Calculated properties

Crystal, System, Functional, Remark, Specific resistance for spin-up electrons [fΩ m²], Spin-down channel area-specific resistance [fΩ m²]
Co substituting for Ni at the Σ9 (221)[1-10] symmetric tilt grain boundary in CsCl-type NiAl, 1.35 solute atoms per nm², LDA + Landauer transport, the same calculation in r2SCAN missed its lab check on pure metals' clean boundaries; a lower structure may exist; the solute hardly binds there; the solute's site lies off the boundary plane; what a magnetic solute adds depends strongly on the functional; the functionals differ on the solute's moment; may not be converged; its magnetic state is unsure, 2.08, 2.08